{"formula": "bare (001) surface of monoclinic HfO2", "case": "surface Hf atom (bonded to 6 O, and to F of the adsorbate; 1.0 Å below the adsorbate-free surface's top heavy atom) beside reacted SiF4 (split into F3Si (on Hf and O) and F (on Hf)), adsorbate coverage of 0.95 per nm²", "xc": "HSE06 ΔSCF on r²SCAN+rVV10 geometries", "remark": "its lab check passed, but had no case like this; the surface is metastable, as it has a lower form; its calibration, in a metal, may not carry over; other products may be lower; less sure for a transition metal in a compound", "binding energy Eb of the hafnium 4f7/2 level with respect to the vacuum level of the surface without adsorbates (calibrated to one measured line) [eV]": 22.09}
{"formula": "β-Si3N4(0001) with 6.0 F and 6.0 NH per nm²", "case": "Hf atom (bonded to 4 Br, and to F of the surface) of intact adsorbed HfBr4, coverage 0.67 per nm²", "xc": "HSE06 ΔSCF on r²SCAN+rVV10 geometries", "remark": "its lab check passed, but had no case like this; its calibration, in a metal, may not carry over; less sure for a transition metal in a compound", "binding energy Eb of the hafnium 4f7/2 level with respect to the vacuum level of the surface without adsorbates (calibrated to one measured line) [eV]": 22.88}